First-principles data

Q: What does PBEsol give for chalcopyrite AgTlSe₂ (I4̄2d, no. 122)?
A: The minimum optical phonon frequency ω_min at the Γ point (imaginary modes negative) is 26.99 cm-1, the directionally averaged lattice thermal conductivity κ_L at 300 K is 1.650 W/m-K, the in-plane (⊥ c) lattice thermal conductivity at 300 K is 1.650 W/m-K, the lattice thermal conductivity κ_L along c at 300 K is 1.650 W/m-K and the κ_l,avg (300 K, no isotope scattering) is 1.656 W/m-K.

Q: What does PET-MAD-S 1.6 (machine-learned potential) give for ZnSb2 (Pna21)?
A: The minimum optical phonon frequency ω_min at the Γ point (imaginary modes negative) is 38.33 cm-1.

Q: What does PBEsol give for trigonal RuCu₂Ag (P3m1, no. 156)?
A: The minimum optical phonon frequency ω_min at the Γ point (imaginary modes negative) is 64.48 cm-1.

Q: What does r²SCAN give for cubic Cd₃Sn (Pm3̄m, no. 221)?
A: The minimum optical phonon frequency ω_min at the Γ point (imaginary modes negative) is 43.45 cm-1.